Calculated properties

| crystal | symmetry | system | theory | remark | result |
|---|---|---|---|---|---|
| reaction chd* → cyclo[CH2CHCHCHCHCH]* + H* on Rh(111) precovered with 2.5 Me-amd per nm² | - | 1.57 nm² cell, Me-amd: N,N'-dimethylacetamidinate, chd: 1,3-cyclohexadiene | RPBE//rev-vdW-DF2 | any barrier to entering the layer is left out | energy of the transition state relative to the gas-phase reactant 1.70 eV |
| zirconium-doped wurtzite Al$_{0.75}$Sc$_{0.25}$N (6.25% of the cation sites) with 2.08% compensating cation vacancies | - | (0001)-oriented film at -1% epitaxial strain, biaxial, one Al$_{32}$Sc$_{12}$Zr$_3$N$_{48}$ special quasirandom structure, uniform switching through the hexagonal layered (h-BN-type) phase | r2SCAN+rVV10 | not checked against measurements | switching barrier 259.9 meV per formula unit; energy of the reversed state relative to the start, with the dopants left in place 9.9 meV per formula unit; spontaneous polarization (half the charge switched along c) 108.3 μC/cm² |
| β-Si3N4(0001) with 6.0 NH2 and 6.0 NH per nm², then modified (NH2 replaced by Br: 0.7 per nm²) | - | recoil ejection of Br from the surface, PKA: Br with 1 Br–Si bond to the surface, depth from topmost atom: 0.28 Å, direction: outward normal, cell: 1.50 nm², temperature: 0 K | r2SCAN molecular dynamics | not checked against measurements; it probably comes clear as an ion, and the cost of making it neutral is counted | threshold recoil energy 5.81 eV; ratio of the threshold recoil energy to the frozen-atom removal energy 1.33 |
| ordered Mg$_{0.125}$Zn$_{0.875}$Se | F$\bar{4}$3m | Ta interstitial, ordered alloy | HSE06 | a lower state may be missing; spin-orbit coupling matters here, and is left out; less sure for a partly filled d or f shell; the host's gap may be too narrow; this method missed its lab check | transition level above valence band (+3/+2) 0.44 eV; transition level below conduction band (+3/+2) 2.05 eV; transition level above valence band (+2/+1) 2.09 eV; transition level below conduction band (+2/+1) 0.41 eV |
| amorphous In-Zn oxide (In:Zn = 2:1) | - | In atom (with a share of the trapped electrons; neighbours O at 2.08, 2.18, 2.24 and 2.50 Å; nearest metal In at 2.88 Å; 1.33 Å from the defect) at an O vacancy (charge 0; the missing O was bonded to 3 In; nearest metals In at 1.3 Å, In at 1.7 Å, In at 3.4 Å, Zn at 3.5 Å and In at 3.5 Å) | r2SCAN ΔSCF | not checked against measurements; a learned potential made the glass; the structure isn't a minimum in HSE06; it may ionize in a larger cell; includes a lasting rearrangement of the glass | core-level In 3d binding-energy shift (relative to its element's mean in the defect-free film) -0.78 eV |
| InGaZnO$_4$ | P2/m | antisite Ga on the Zn sublattice adjacent to a native O interstitial, cation-ordered structure, total magnetic moment 0 μB for q = +1 and 1 μB for q = 0, metastable configuration at q = +1 | HISS | a lower electronic state was found; one charge is never the lowest (negative U); the pair isn't bound at some charges; from an extrapolated curve; such values missed their lab check | relaxation energy (charge 0, from the geometry of charge +1) 4.94 eV |
| low quartz (SiO$_2$) | - | Hg atom occupying a Si lattice site, charge -1, spin 1/2, about C2 symmetry, nucleus: O with 1 Si at 1.58 Å and 1 Hg at 2.20 Å, 2.2 Å from the atom with the most spin, mean of 2 alike | r2SCAN on HSE06 geometries | in a test radical the isotropic part was over 25% off the all-electron value | isotropic ¹⁷O hyperfine coupling a -36.7 MHz; axial ¹⁷O hyperfine coupling b (A∥ = a + 2b) -36.3 MHz |
| TiAl | P4/mmm | CuAu-type (L1_0) structure, tension along [001] under constant 2 GPa triaxial (hydrostatic) tension, other stress components relaxed, stress and strain taken from the hydrostatic reference | r2SCAN | past the first instability in r2SCAN | distance between the Ti-Al neighbours that the load stretches most (at 35% tensile strain) 3.347 Å; distance between the Ti-Al neighbours that the load stretches most (at 37.5% tensile strain) 3.388 Å; distance between the Ti-Al neighbours that the load stretches most (at 40% tensile strain) 3.429 Å; distance between the Ti-Al neighbours that the load stretches most (at 42.5% tensile strain) 3.471 Å |
| fifth transition state in the aqueous cleavage of the Si-N bond of Si(NH2)2(OH)-NH2 (a cluster model of silicon nitride) by HF with H3PO4 | - | 3 further explicit waters, etchant at 1 mol/L, its parts already together, associative path; at this point: 2 H transfers | ωB97M-V/SMD//B3LYP-D4 | - | Si-N Wiberg bond order (bond to the leaving group) 0.47; intrinsic atomic orbital charge on the central Si 1.82 e; intrinsic atomic orbital charge on the leaving N -0.77 e |
| wurtzite GaN | - | O atom occupying a N lattice site adjacent to a vacancy on the Ga sublattice, total spin moment of 1 μB in the +1 charge state and 2 μB in the 0 charge state | HISS | the spin is unsure; may be a broken-symmetry spin state; this method missed its lab check | transition level above valence band (+1/0) 1.35 eV; transition level below conduction band (+1/0) 2.71 eV |
| monoclinic (P21/c) Hf0.5Zr0.5O2 | - | clamped to the polar phase's (101) plane at -3% biaxial strain, in its own lowest orientation, one quasi-random Hf16Zr16O64 cell | LDA | not checked against measurements; the monoclinic phase is strongly distorted | energy relative to the polar Pca21 film 2.9 meV per formula unit |
| Mo(110) with half a monolayer of O adsorbed at three-fold hollows in a (2×1) pattern | - | Cl atom (in Cl4W; bonded to W; one of 2 alike) of reacted WCl5 (split into Cl4W (on Mo and O) and Cl (on Mo)), adsorbed at an areal density of 0.89/nm² | r2SCAN on r2SCAN+rVV10 geometries | other products may be lower | Bader charge of Cl (ground state) -0.51 e; Bader charge of Cl (with the core hole, counting its charge) 0.03 e; adsorbate's gain of Bader electrons with the core hole (which overstates the charge transfer) 0.73; range of the initial-state Cl 2p3/2 shifts over the like atoms (highest less lowest) 0.07 eV |
| substitutional Zr on the Ta site in amorphous Ta$_4$N | - | site-averaged | PBEsol on r2SCAN geometries | not checked against measurements; a learned potential made the glass | substitution energy (against bulk Zr and bulk Ta) 0.00 eV |
| HfO$_2$, tetragonal, S.G. P42/nmc, cation sites 9.38% Ga and 9.38% V | - | zero stress, one Hf$_{26}$Ga$_3$V$_3$O$_{64}$ special quasirandom structure (SQS) | HSE06 on r2SCAN+rVV10 geometries | not checked against measurements; the tetragonal cell is distorted, and is tetragonal only on average | calculated band gap (counting any defect levels) 3.7 eV |
| bare CoSi2(111), ending in a Si-Co-Si trilayer | - | ordered monolayer of the carboxylic acid C9H18O2 (R-COOH → RCOO* + ½ H2, R = octyl), coverage 5.47 molecules nm⁻², 2 per surface cell | BEEF-vdW on rev-vdW-DF2 geometries | not checked against measurements; includes a rearrangement of the surface | reaction energy per molecule (from the uncoated surface and the gas, negative if favourable) -0.38 eV |
| bare (11$\bar{2}$0) face of AlN | - | reaction GeH4(g) → GeH3* + H* (dissociative adsorption; GeH3 goes to the N atom and H to the Al atom) at two bonded surface atoms (bare Al and bare N), calculated in a cell of 1.07 square nanometers | rev-vdW-DF2//r2SCAN+rVV10 | not checked against measurements | adsorption energy before reaction (negative if bound) -0.55 eV; reaction energy (from the separated reactants to the product) -1.07 eV; reaction energy (from the separated reactants to the product, at the best site found) -1.51 eV |